DFT results

We ran r2SCAN on TmEr2K3O6 [#12] and found that its Tm–O nearest-neighbor distance is 2.26 Å, its Er–O nearest-neighbor distance is 2.27 Å and its K–O nearest-neighbor distance is 2.76 Å. We ran r2SCAN on Nb2W3Mo [Imma] and found that its W–Mo nearest-neighbor distance is 2.74 Å and its Nb–W nearest-neighbor distance is 2.77 Å. We ran r2SCAN on GaCdGd [#189] and found that its Cd–Ga nearest-neighbor distance is 2.79 Å and its Gd–Ga nearest-neighbor distance is 3.07 Å. When Bi2Ba6IBr3 [#12] is calculated with r2SCAN+rVV10, the Ba–Bi nearest-neighbor distance is 3.37 Å, the Ba–Br nearest-neighbor distance is 3.37 Å and the Ba–I nearest-neighbor distance is 3.50 Å. When MgBa2SbO6 [#166] is calculated with r2SCAN, the Sb–O nearest-neighbor distance is 1.95 Å, the Mg–O nearest-neighbor distance is 2.05 Å and the Ba–O nearest-neighbor distance is 2.86 Å. When Sr3Pd6Al2 [Im-3m] is calculated with r2SCAN, the Pd–Al nearest-neighbor distance is 2.61 Å and the Sr–Pd nearest-neighbor distance is 3.11 Å. We ran r2SCAN+rVV10 on C8H7N3O2 [#2] and found that its C–H nearest-neighbor distance is 1.08 Å, its C–O nearest-neighbor distance is 1.21 Å, its C–N nearest-neighbor distance is 1.29 Å and its nearest-neighbour spacing d(C–C) is 1.39 Å. When Ir5Rh4 [#71] is calculated with r2SCAN, the nearest-neighbour spacing d(Ir–Ir) is 2.69 Å and the Rh–Ir nearest-neighbor distance is 2.69 Å. When Rh2NiV [#123] is calculated with r2SCAN, the Ni–Rh nearest-neighbor distance is 2.59 Å and the V–Rh nearest-neighbor distance is 2.59 Å. When neodymium sulfoiodide (NdSI) [#166] is calculated with r2SCAN+rVV10, the Nd–S nearest-neighbor distance is 2.78 Å and the Nd–I nearest-neighbor distance is 3.34 Å. When In2As [P-3m1] is calculated with r2SCAN+rVV10, the In–As nearest-neighbor distance is 2.81 Å. When Au5Ag [#65] is calculated with r2SCAN, the Ag–Au nearest-neighbor distance is 2.90 Å and the nearest-neighbour spacing d(Au–Au) is 2.90 Å. When Pt3PdSi2 [#26] is calculated with r2SCAN, the Pt–Si nearest-neighbor distance is 2.33 Å and the Pd–Si nearest-neighbor distance is 2.46 Å. We ran r2SCAN+U on CrYbF6 [#148] and found that its Cr–F nearest-neighbor distance is 1.91 Å and its Yb–F nearest-neighbor distance is 2.14 Å. We ran r2SCAN+rVV10 on C2H6Zn [#14] and found that its C–H nearest-neighbor distance is 1.09 Å and its Zn–C nearest-neighbor distance is 1.93 Å. We ran r2SCAN on Cu5Au6Zn [Immm] and found that its Cu–Au nearest-neighbor distance is 2.68 Å and its Au–Zn nearest-neighbor distance is 2.70 Å. We ran r2SCAN+U on LiSrCeCl6 [P-31c] and found that its Li–Cl nearest-neighbor distance is 2.61 Å, its Ce–Cl nearest-neighbor distance is 2.77 Å and its Sr–Cl nearest-neighbor distance is 2.92 Å. When NiFe2Br8 [C2/m] is calculated with r2SCAN+U+rVV10, the Fe–Br nearest-neighbor distance is 2.29 Å and the Ni–Br nearest-neighbor distance is 2.56 Å. When OsPuBa2O6 [#225] is calculated with r2SCAN, the Os–O nearest-neighbor distance is 1.98 Å, the Pu–O nearest-neighbor distance is 2.25 Å and the Ba–O nearest-neighbor distance is 2.99 Å. We ran r2SCAN+rVV10 on Y4NBr3Cl2 [#12] and found that its Y–N nearest-neighbor distance is 2.33 Å, its Y–Cl nearest-neighbor distance is 2.72 Å and its Y–Br nearest-neighbor distance is 2.90 Å. When MnY2Na3Se6 [#12] is calculated with r2SCAN, the Mn–Se nearest-neighbor distance is 2.57 Å, the Y–Se nearest-neighbor distance is 2.83 Å and the Na–Se nearest-neighbor distance is 2.94 Å. We ran r2SCAN+rVV10 on GaLiCs2Cl6 [#164] and found that its Ga–Cl nearest-neighbor distance is 2.38 Å, its Li–Cl nearest-neighbor distance is 2.51 Å and its Cs–Cl nearest-neighbor distance is 3.57 Å. We ran r2SCAN on Ni8PtB2 [C2/m] and found that its Ni–B nearest-neighbor distance is 2.03 Å and its Ni–Pt nearest-neighbor distance is 2.44 Å. When Mg2Pd5P [Pbam] is calculated with r2SCAN, the Pd–P nearest-neighbor distance is 2.44 Å and the Mg–Pd nearest-neighbor distance is 2.65 Å.